Relaxed structures from a DFT study of one Pt atom on free-standing monolayer 1H-WSe2 with one W vacancy

They can include metastable forms and reference structures, such as a clean host or a free molecule. Learned potentials proposed many of the starting structures, and made any amorphous part.

A slab (Se54W26), relaxed in r2SCAN+rVV10:
80
Lattice="14.8463 8.5715 0 -14.8463 8.5715 0 0 0 17" pbc="T T F"
Se -0.001 2.081 6.682
Se -1.666 4.823 6.825
Se 1.664 4.823 6.825
Se -4.944 4.743 6.866
Se 4.942 4.743 6.866
Se -9.854 7.575 6.894
Se -6.587 7.597 6.883
Se -3.297 7.638 6.875
Se 3.295 7.638 6.875
Se 6.584 7.597 6.883
Se 9.851 7.575 6.895
Se -0.001 7.656 6.869
Se -11.564 10.424 6.863
Se 11.562 10.424 6.863
Se -8.252 10.45 6.88
Se -4.957 10.466 6.893
Se -1.64 10.503 6.909
Se 1.637 10.503 6.909
Se 4.955 10.466 6.893
Se 8.25 10.45 6.88
Se -6.61 13.309 6.894
Se -3.307 13.322 6.932
Se 3.304 13.322 6.931
Se 6.607 13.309 6.894
Se -13.224 7.64 7.034
Se 13.221 7.64 7.034
Se -0.001 13.406 7.012
W -1.61 2.89 8.446
W 1.608 2.89 8.446
W -6.579 5.689 8.548
W -3.305 5.721 8.527
W -0.001 5.73 8.503
W 3.303 5.721 8.527
W 6.577 5.689 8.548
W -9.916 11.405 8.529
W 9.913 11.405 8.529
W -11.508 8.499 8.554
W 11.506 8.499 8.554
W -8.226 8.552 8.557
W -4.948 8.557 8.553
W -1.649 8.579 8.553
W 1.647 8.579 8.553
W 4.946 8.557 8.553
W 8.223 8.552 8.557
W -6.618 11.404 8.558
W -3.317 11.4 8.575
W -0.001 11.439 8.604
W 3.315 11.4 8.575
W 6.615 11.404 8.558
W -4.979 14.257 8.579
W 4.977 14.257 8.579
W -1.727 14.283 8.669
W 1.724 14.283 8.669
Se -0.001 1.769 9.971
Se -3.234 1.881 10.151
Se 3.232 1.881 10.151
Se -4.923 4.734 10.203
Se 4.921 4.734 10.204
Se -1.638 4.753 10.16
Se 1.636 4.753 10.16
Se -9.852 7.594 10.24
Se -6.581 7.591 10.221
Se -3.293 7.606 10.213
Se -0.001 7.605 10.204
Se 3.291 7.606 10.213
Se 6.579 7.591 10.221
Se 9.85 7.594 10.24
Se -4.975 10.447 10.231
Se 4.973 10.447 10.231
Se -8.277 10.459 10.217
Se -1.659 10.461 10.245
Se 1.657 10.461 10.245
Se 8.274 10.46 10.217
Se -6.638 13.304 10.229
Se 6.636 13.304 10.229
Se -3.376 13.268 10.273
Se -0.001 13.344 10.29
Se 3.373 13.268 10.273
Se -1.767 16.113 10.318
Se 1.764 16.113 10.317
